First-principles data

Formula & Space group & Theory & Result \\
\hline
SrTl$_{7}$ & Fm$\bar{3}$m & DFT (PBEsol) & ρ 10.95 g/cm^3; D(E$_{F}$) 0.55 per eV per atom \\
Mg$_{2}$Ga$_{2}$Se$_{5}$ & P$\bar{3}$m1 & r²SCAN+rVV10 & calculated electronic band gap 0.94 eV \\